We ran r2SCAN on a Zn atom (bonded to 5 O; to 4 O without the defect; 2.76 Å from the defect) at an O vacancy (charge +2; the missing O was bonded to 1 In, 1 Ga and 1 Zn; nearest metals In at 1.8 Å, Zn at 2.1 Å, Ga at 2.5 Å, Zn at 2.8 Å and Zn at 3.1 Å) in low-density a-InGaZnO4 (ρ = 5.24 g/cm³) (remark: such values missed their lab check; a learned potential made the glass; includes a lasting rearrangement of the glass) and found that its ⁶⁷Zn quadrupolar coupling constant C_Q is 21.2 MHz and its quadrupolar asymmetry parameter η_Q is 0.29.
When the gas-phase ion-pair formation e⁻ + CF2ICF2I → CF2ICFI⁺ + F⁻ + e⁻ (parent molecule: tetrafluoro-1,2-diiodoethane) is calculated with ωB97M-V//ωB97X-D3(BJ) (remark: not checked against measurements), the thermochemical threshold E_th(0 K) is 9.61 eV.
When the reaction Si2H6(g) → SiH3* + SiH3* (dissociative adsorption) at two bonded surface atoms (bare Ge and bare Ge) on otherwise hydrogen-covered germanium (110) surface (1.36 nm² cell) is calculated with HSE06-D3(BJ)//r2SCAN+rVV10 with a CCSD(T) cluster correction (remark: not checked against measurements), the E_ads of the unreacted molecule (negative = bound) is -0.46 eV and the energy change on going from the separated reactants to the product is -2.20 eV.
We ran rev-vdW-DF2 on BHOCH(CH2N(CH3)2)(CH3) on a (111)-oriented Ni surface and found that its internal C-C bond length of the adsorbate is 1.52 Å and its r(C–N) within the adsorbate is 1.49 Å.
When perovskite BaTiO3 with 6 Hf for Ti in 8 formula units (one quasi-random cell, stress-free, space group P4mm, pseudocubic axes a ≤ b ≤ c, single domain at 0 K and fixed strain) is calculated with PBEsol (remark: the same calculation in r2SCAN+rVV10 missed its lab check; the cell is polar, so this may be a frozen ferroelectric's response; its symmetry isn't settled), the mean static dielectric constant ε_0 is 69.6, the a-axis static dielectric constant is 85.5, the static ε_r along b is 85.5 and the c-axis static dielectric constant is 37.9.
We ran scalar-relativistic MP2 on a pair of neutral Be and Zr atoms in vacuum (lowest electronic state found, classical scattering by the repulsive part of the potential, by centre-of-mass energy) (remark: not checked against measurements) and found that its σ_MT(E = 100 eV) is 2.26 Å², its σ_MT(E = 300 eV) is 1.20 Å², its σ_MT(E = 1000 eV) is 0.526 Å² and its σ_MT(E = 3000 eV) is 0.208 Å².
When the reaction Sc(MeCp)3(g) + 3 Al(CH3)3(g) → Al3Sc(s) + 3 cyclo[C(CH2)CHCHCHCH](g) + 9/2 C2H4(g) + 6 H2(g) is calculated with RPBE//rev-vdW-DF2 (remark: this method missed its lab check, putting depositions too far uphill), the reaction energy from total electronic energies is 8.92 eV, the reaction free energy ΔG(T = 200 °C, p_i = 1 bar for each gas) is 2.54 eV, the reaction free energy ΔG(T = 300 °C, p_i = 1 bar for each gas) is 1.46 eV and the reaction free energy ΔG(T = 400 °C, p_i = 1 bar for each gas) is 0.39 eV.
We ran PBE0-D3(BJ)//ωB97X-D3(BJ) on the gas-phase reaction HfCpCl3 + SiH3NHSiH3 → Hf(N(SiH3)2)Cl3 + CpH (second reactant: a molecular model of an imide bridge; surface modeled: silicon nitride) (remark: not checked against measurements) and found that its enthalpy change of the reaction at 298 K is 74.7 kJ mol⁻¹.
We ran r2SCAN+rVV10 on the reaction O-H* + SiCl4 → O-SiCl3* + HCl (first ligand exchange) on a-SiO2 with 4.1 OH/nm² (1.45 nm² cell) (remark: this method missed its lab check on barriers; one patch of a glass that a learned potential made) and found that its ΔE‡ (from the adsorbed state) is 1.12 eV, its ΔE_TS with reactants at infinite separation as reference is 0.51 eV, its reverse reaction barrier relative to the adsorbed product state is 1.21 eV and its overall energy barrier including desorption (largest rise from any state to a later one) is 1.12 eV.
We ran PBEsol (partly with r2SCAN force constants) + T-matrix and Boltzmann transport on a substitutional hydrogen impurity at the oxygen site in rutile SnO2 (charge +1, no free-carrier scattering, 1e20 defects/cm³, averaged over directions) (remark: the same calculation in r2SCAN missed its lab check on dopants that give free carriers; the defect's scattering is probably a little low; rough, as a distortion around the defect is nearly unstable) and found that its κ_lat at room temperature with boundary scattering (L = 20 nm) is 9.40 W m⁻¹ K⁻¹, its κ_lat at room temperature with boundary scattering (L = 100 nm) is 15.5 W m⁻¹ K⁻¹ and its κ_lat at room temperature with boundary scattering (L = 1000 nm) is 21.5 W m⁻¹ K⁻¹.
When the dissociation of adsorbed CH3CH2CH2 into adsorbed CH3CH2CH and H on the Co/Si-terminated CoSi(100) surface is calculated with optB88-vdW//rev-vdW-DF2 (remark: the same calculation in rev-vdW-DF2 missed its lab check), the reaction barrier measured from the adsorbed reactant is 0.59 eV.
When C2/m β-Ga2O3 as a free-standing (001) film of 6 cation layers (indexed on a 12.2 × 3.0 × 5.8 Å cell, in-plane lattice relaxed, with areas as cut, bare) is calculated with one-shot HSE06 on r2SCAN+rVV10 orbitals and geometries (remark: not checked against measurements; the k-mesh can miss a band edge), the E_ea relative to the bulk conduction-band edge (mean of both sides) is 6.45 eV.
When Mo on Hf's site in monoclinic HfO2 (space group P21/c) (net spin 1 μB at charge +1 and 2 μB at charge 0) is calculated with HSE06 + one-dimensional multiphonon theory (remark: the host also self-traps holes; from an extrapolated curve; such values missed their lab check badly, and real capture can be far faster), the direct non-radiative multiphonon capture cross-section for holes at room temperature, defect initially in charge state 0 is 1.1e-21 cm², the direct non-radiative multiphonon capture cross-section for holes at 150 K, defect initially in charge state 0 is 2.6e-22 cm², the direct non-radiative multiphonon capture cross-section for holes at 450 K, defect initially in charge state 0 is 7.7e-21 cm², the nonradiative hole capture coefficient at room temperature, direct multiphonon emission, for a centre initially in charge state 0 is 7.3e-15 cm³/s and the apparent activation energy E_σ for hole capture at charge 0, from the cross-section near 300 K is 0.10 eV.
When an O atom (bonded to 1 In, 1 Ga and 1 Zn; 2.84 Å from the defect) at interstitial H (charge -1; as H on metal; nearest metals Ga at 1.5 Å, In at 2.3 Å, Zn at 2.5 Å, Zn at 2.5 Å and Zn at 3.1 Å) in a-In–Ga–Zn–O with cation ratio In:Ga:Zn = 1:1:4 is calculated with LAK on r2SCAN geometries (remark: such values missed their lab check; a learned potential made the glass; usually not the lowest form at this charge; includes a lasting rearrangement of the glass), the ¹⁷O NMR quadrupolar coupling parameter C_Q is 3.02 MHz.
When the Si–N bond-breaking reaction between HF and Si(NH2)2-NH in the Si3N4 model ring Si(NH2)2NH(SiH2NH) under aqueous conditions (3 further explicit waters, etchant at 1 mol/L, associative path) is calculated with B3LYP-D4/C-PCM (remark: this method missed its lab check; probably overstates the barrier, as another protonated group would leave first; ωB97M-V's Si-N barriers are far below those from measured etch rates), the Gibbs free energy rise ΔG (25 °C, between the two barrier-defining points of ωB97M-V) is 11.4 kJ mol⁻¹.
We ran PBEsol on a kink in the step along [1-11] on the (110) surface of Mo (space group Im-3m) (unreconstructed, from the vicinal (15 10 -3) surface with kinks 9.9 Å apart and terraces 8.7 Å wide, mean over the Mo atoms with 12 neighbours within 3.25 Å) and found that its outward displacement from the bulk position normal to the vicinal surface is 0.04 Å, its average change from bulk in the lengths of bonds to neighboring atoms is -0.4 % and its centre of gravity of the occupied d states referenced to the Fermi energy is -2.53 eV.
When one impact of a neutral 14 eV Ar atom on graphite(0001) (incident at 45° from the normal, on a line that passes 1.26 Å from C at the top and 0.43 Å from C at the top, slab at 0 K, depths below the host's highest atom, negative above it) is calculated with r2SCAN molecular dynamics (remark: one trajectory, not a mean), the potential energy change ΔV at 148.1 fs along the trajectory is 3.44 eV.
We ran RPBE on r2SCAN geometries on Cu at an Zr site in a-ZrB2 (mean over sites) (remark: not checked against measurements; a learned potential made the glass) and found that its substitution energy with bulk Cu and bulk Zr as reference states is 2.39 eV.
When the reaction Si(CH3)3(OSiH3) + H2SO4 → Si(CH3)3(OS(O)2(OH)) + SiH3(OH) in aqueous solution (undissociated molecules at 1 mol/L in pure water, no explicit solvent) is calculated with DLPNO-CCSD(T)/CBS//B3LYP-D4 plus ωB97M-V/SMD solvation (remark: checked against only a few measurements), the Δ_rG(25 °C) is -2.4 kJ mol⁻¹.
When the removal of one surface atom as SiF4(g) on β-Si3N4(10-10) after N → 3 F substitution at 2.3 sites/nm² on the clean surface (1.32 nm² cell) is calculated with rev-vdW-DF2//r2SCAN+rVV10 (remark: not checked against measurements; a rebuilt layer, which a real surface needn't reach; an upper bound), the ΔE_removal at the most favorable site found, with any ligands drawn from the surface is 8.93 eV.
When the gas-phase reaction RuH2(PF3)4 → RuH2(PF3)3 + PF3 is calculated with r2SCAN-D4//PBE0-D3(BJ) (remark: this method missed its lab check), the reaction enthalpy for bond cleavage at 298 K is 192.8 kJ mol⁻¹.
When the Al-O cleavage reaction in the wet etch of Al silicate by aqueous HF2⁻ (model cluster Al(OH)2(H2O)-OSi(OH)3) (3 further explicit waters, etchant at 1 mol/L, a path on which the metal first binds the new group) is calculated with ωB97M-V/SMD//B3LYP-D4 (remark: this method missed its lab check; includes the metal's uptake of water; the metal may hold too few waters; forms with a further bridge, which can be much lower, were left out), the reactant complex (RC) electronic energy relative to infinitely separated reactants is -96.0 kJ mol⁻¹, the E_elec rel. to isolated reactants (TS1, Al-F formation/H transfer) is -77.4 kJ mol⁻¹, the electronic energy of the 1st intermediate (target bond intact, non-water ligand added to the metal) minus the sum of the electronic energies of the isolated reactants is -130.4 kJ mol⁻¹, the electronic energy of the second transition state (formation of the Al–F bond) with respect to the isolated reactants is -109.0 kJ mol⁻¹, the IM2 electronic energy vs. isolated reactants (non-water ligand added to metal, target bond unbroken) is -169.8 kJ mol⁻¹ and the electronic energy of TS3 (3 H transfers) relative to the separated reactants is -102.0 kJ mol⁻¹.
When the acid hydrolysis of the Si-O bond in Si(OCH2CH3)3-OCH2CH3 by aqueous H3O⁺ (3 further explicit waters, etchant at 1 mol/L, an alternative to the lowest path found, associative path) is calculated with LC-ωPBE-D3(BJ)/SMD//B3LYP-D4 (remark: this method missed its lab check; probably too high, as the hydronium must stay beside the bond), the ΔG‡ at 25 °C (maximum rise in G from the reactants or any prior minimum) is 86.4 kJ mol⁻¹.
We ran transition-state theory with Eckart tunneling on ωB97M-V//ωB97X-D3(BJ) on the gas-phase oxidative addition Ir(MeCp) + CH3OH → IrH(CH3O)(MeCp) (remark: this method missed its lab check on rates; needs a change of spin, so may be far slower; overstated, as the saddle lies below the reactants; may be far slower at low pressure; strong spin-orbit coupling is left out) and found that its log10 per-collision reaction probability (singlet PES, HPL, 100 °C) is 0.0, its log10 per-collision reaction probability (singlet PES, HPL, 200 °C) is -0.2, its log10 per-collision reaction probability (singlet PES, HPL, 300 °C) is -0.8 and its log10 per-collision reaction probability (singlet PES, HPL, 400 °C) is -1.5.
When zinc-substituted zincblende Al0.75Sc0.25N with a cation-site dopant fraction of 18.8% balanced by vacancies at 6.25% of the nitrogen positions (stress-free, one quasi-random Al27Sc12Zn9N45 cell) is calculated with r2SCAN+rVV10, the average Bader charge per Al atom is 2.48 e, the average Bader charge per Sc atom is 1.85 e, the average Bader charge per Zn atom is 0.97 e and the average Bader charge per N atom is -2.17 e.
We ran HSE06 on r2SCAN geometries on an In atom (bonded to 4 O; to 5 O without the defect; 2.29 Å from the defect) at an O vacancy (charge 0; the missing O was bonded to 4 In; nearest metals In at 1.7 Å, In at 2.2 Å, In at 2.3 Å, In at 2.6 Å and Zn at 3.1 Å) in amorphous indium zinc oxide with an atomic In:Zn ratio of 1:1 (remark: such values missed their lab check, which had only other elements; a learned potential made the glass; includes a lasting rearrangement of the glass) and found that its ¹¹⁵In NMR quadrupolar coupling parameter C_Q is 167 MHz.
When lone Ru atom on a substrate-free pristine 1T-HfSe2 single layer is calculated with HSE06+rVV10 on r2SCAN+rVV10 geometries (remark: not checked against measurements; assumes that the spin changes freely), the through-sheet diffusion barrier from where the atom lands is 1.94 eV.
When loss of one H atom from adsorbed CH3CHC to the surface, forming CH2CHC* and H*, on Al-terminated CuAl2(001) (θ phase) is calculated with optB88-vdW//rev-vdW-DF2 (remark: not checked against measurements), the Δ_rE for separately adsorbed species is 0.11 eV.
We ran a collision-limit estimate on ωB97M-V//PBE0-D3(BJ) on the gas-phase reaction BMe2(SiCl3) → BMe2 + SiCl3 (remark: not checked against measurements) and found that its upper bound on log10(k∞/s⁻¹) at 200 °C is -23.1, its upper bound on log10(k∞/s⁻¹) at 300 °C is -15.8 and its upper bound on log10(k∞/s⁻¹) at 400 °C is -10.7.
When rutile TiO2 with 2 Y for Ti and 2 interstitial H in 8 formula units (lowest arrangement found, stress-free, space group Ima2, the ideal rutile cell's axes a ≤ b) is calculated with PBEsol on r2SCAN+rVV10 geometries (remark: not checked against measurements), the average Born effective charge of O along the a axis is -2.70 e, the mean O BEC along b is -2.70 e, the average c-axis Born charge of oxygen is -2.99 e, the average Born effective charge of H along the a axis is 0.53 e, the mean H BEC along b is 0.53 e and the average c-axis Born charge of hydrogen is 0.38 e.
We ran ωB97M-V//ωB97X-D3(BJ) on the gas-phase dissociation AlOBr⁺ → AlBr⁺ + O (remark: not checked against measurements) and found that its dissociation energy D_0 is 3.59 eV.
We ran rev-vdW-DF2 on H2 adsorbed on Ru(0001) in the presence of 1.9 preadsorbed ethylbenzene molecules per nm² (1.59 nm² cell, PhEt: ethylbenzene) (remark: this method missed its lab check on clean surfaces; an adsorbed state may be short-lived) and found that its energy of adsorption (negative = exothermic) is -0.42 eV.